{"formula": "ScTaGe4", "sg": "F222", "xc": "MACE-MPA-0 (machine-learned potential)", "remark": "without LO-TO splitting", "highest optical phonon frequency at Γ [1/cm]": 283}
{"formula": "B4 magnesia(10-10) surface", "case": "t_film = 8.6 Å", "xc": "PET-OMAD-S (machine-learned potential)", "surface formation energy [J m-2]": 1.40, "measured": "MgO (Fm-3m): mean surface energy 1 J/m² (298 K)"}